formula, system, method, remark, ε_vert(0→-1) − E_VBM(a-La2O3) [eV], Franck-Condon relaxation energy in charge state -1 after the vertical transition from 0 [eV], ε_vert(-1→0) − E_VBM(a-La2O3) [eV], Franck-Condon relaxation energy in charge state 0 after the vertical transition from -1 [eV], mass-weighted distortion ΔQ (0/-1) [amu^½ Å]
interstitial H atom in the vicinity of the a-La2O3/a-SiO2 interface, "2.8 Å from interface 1 in a-La2O3, coordinated by 1 La and 1 O in the +1 charge state and by 4 La in the -1 charge state", HSE06, "one site in one model; a metastable level; the H stays a proton, with its electrons on the stack's own atoms; not converged with the cell's size; its depth differs with its charge; this method missed its lab check; includes rebonding", 4.89, 2.54, 0.01, 2.33, 12.9
interstitial H atom in the vicinity of the a-La2O3/a-HfO2 interface, "5.3 Å from interface 2 in a-La2O3, coordinated by 1 La and 1 O in the +1 charge state and by 3 La in the -1 charge state", HSE06, "one site in one model; a metastable level; includes a wider rearrangement of the stack; the H stays a proton, with its electrons on the stack's own atoms; this method missed its lab check; includes rebonding", 4.78, 2.86, -0.30, 2.23, 17.6